Simulation summary

LuCuAl(10-10) slab (P-62m), 6.0 Å thick layer | HSE (remark: doubtful) | mean density of states in a window of roughly ±0.2 eV centred on EF: 0.695 states/eV per atom
FeCo2PdNi4 (Pmmm) | GGA-PBEsol | lattice parameter a: 3.524 Å | lattice parameter b: 3.589 Å | unit-cell edge length c: 7.004 Å | ρ_calc: 9.653 g/cc | nearest-neighbor distance averaged over all atoms: 2.455 Å | mean Fe–neighbor distance (12 nearest neighbors): 2.470 Å
Pt₃Bi₂Se₂ (I2₁3), Pb-for-Pt substitution, 1 out of 12 | GGA-PBEsol | mean density of states in a window of roughly ±0.4 eV centred on EF: 0.320 states/eV per atom
Ga₄As₃Bi (P-43m), Sb-for-Bi substitution, 1 out of 4 | r²SCAN | lattice parameter a: 5.825 Å | average distance from the impurity site to the 4 nearest atoms: 2.587 Å | change in cell volume per atom: -0.788 %
Zr₃Sc₅Fe₂Co₆ (C2) | GGA-PBEsol (remark: doubtful: it relaxed to a cell whose proportions differ from the given one's by over 8%) | cell volume per atom: 14.9 Å^3/atom
KNaTeBr₆(11-20) slab (P312), 7.3 Å thick layer | EV93 | ionization potential: 6.24 eV
beta-Ge3N4 (P63/m), Au substituting for Ge, 1 in 18 | r²SCAN+rVV10 | substitution energy E_sub: 7.19 eV
spinel titanium disulfide | SG4 | VRH shear modulus G: 31.92 GPa | polycrystalline Young's modulus (Hill): 79.37 GPa | single-crystal elastic constant C11: 82.59 GPa | single-crystal elastic constant C12: 36.01 GPa | single-crystal elastic constant C44: 39.42 GPa | Poisson's ratio νH in the Hill approximation: 0.243
Ag₂SbTe₂Se(010) slab (Cmc2₁), 10.8 Å thick layer | GGA-PBEsol | mean density of states in a window of roughly ±0.2 eV centred on EF: 0.278 states/eV per atom
AgZn₄ (I4/m) | GGA-PBEsol | lowest ω_opt(Γ) (< 0 if imaginary): 104.1 cm⁻¹
CaCrO₃, (001)-oriented film, roughly 8 Å in thickness, outermost O sites occupied by Se | GGA-PBEsol | nearest-neighbor distance averaged over all atoms: 2.026 Å | geometric thickness (center to center of the outermost atoms): 9.207 Å | minimum distance d_min from a substitution site to any atom in the rest of the slab: 2.492 Å
TaMo₁₅ (Pm-3m), neutral vacancy on the Mo sublattice (site 1 of 4), 32-atom simulation cell | r²SCAN | mean outward displacement of first-shell atoms from the defect site: -0.017 Å | largest displacement of a host atom: 0.028 Å
pyrite-type magnesium ditelluride(110) slab, 12.4 Å thick layer | revTPSS | ionization potential: 4.90 eV
strontium peroxide(100) slab (Cmcm), 5.2 Å thick layer | DFT-LDA | calculated energy gap: 3.20 eV
Ta₂VO₆ (P-31m), neutral H interstitial defect, 27-site supercell, all Δμ = 0 relative to the elemental phases | r²SCAN | E_form: 0.90 eV
BaAsF (C2/m), (010) surface, 4.5 Å film | HSE (remark: doubtful) | calculated min. direct gap: 0.312 eV
FeCo4Ni2 (R3m) | r²SCAN | mean density of states in a window of roughly ±0.2 eV centred on EF: 0.854 states/eV per atom | spin polarization near the Fermi level: -68.93 % | max. atomic spin moment ms: 2.837 μ_B
Sr₂GeNAs (P2₁/m) | PET-MAD-S 1.6 (machine-learned potential) (remark: without LO-TO splitting) | highest Γ-point phonon frequency: 648 cm⁻¹
IrCo₂Cu₂Al₅(010) slab (C2/m), 6.0 Å thick layer | HSE | work function: 4.64 eV
Hf₃V₃Ag₄ (Amm2) | DFT-LDA | mean density of states in a window of roughly ±0.4 eV centred on EF: 0.948 states/eV per atom
Hf4NbC2N3 (Cm), (010) surface, 9.0 Å film | HSE | work function: 2.42 eV
nickel molybdate(110) slab (Cmcm), 9.4 Å thick layer | r²SCAN | electron affinity χ: 4.14 eV
Ga2AlAs3 (C2221), In substituting for Ga (site 1 of 2), 1 in 8 | vdW-DF2 (remark: doubtful: it includes the strain energy of another functional's geometry) | substitution energy E_sub: 0.35 eV
Ru₃PtGeSi₃, (110)-oriented film, roughly 11 Å in thickness, outermost Si sites occupied by Pb | GGA-PBEsol (remark: doubtful) | mean density of states in a window of roughly ±0.2 eV centred on EF: 0.383 states/eV per atom
TlCrVI₆(11-20) slab (P312), 14.2 Å thick layer | HISS | max. atomic spin moment ms: 3.750 μ_B
HfV₂O₆ (C2/m) | GGA-PBEsol | cell volume per atom: 13.7 Å^3/atom
ordered Zr₀.₈Ti₀.₂In (P4/mmm), neutral vacancy on the Ti sublattice, 40-site supercell, all Δμ = 0 relative to the elemental phases | r²SCAN | E_form: 0.91 eV
In₆AlP₃As₄ (Cm) | MS1 | mean density of states in a window of roughly ±0.4 eV centred on EF: 0.405 states/eV per atom
Hf₃TaSe₈ (P2/m) | r²SCAN+D3(BJ) | lattice parameter a: 6.214 Å | lattice parameter b: 3.674 Å | unit-cell edge length c: 12.76 Å | ρ_calc: 7.686 g/cc | nearest-neighbor distance averaged over all atoms: 2.632 Å | conventional unit cell angle β: 90.03 deg
GdNbO4 (C2/c), (010) surface, 11.0 Å film | GGA-PBEsol | net magnetization: 1.17 μ_B/atom
Cs₂P₃ (Fmmm) | evGW0@r²SCAN | calculated energy gap: 2.19 eV
TaIrAl(10-10) slab (P-62m), 6.4 Å thick layer | r²SCAN | mean density of states in a window of roughly ±0.2 eV centred on EF: 0.762 states/eV per atom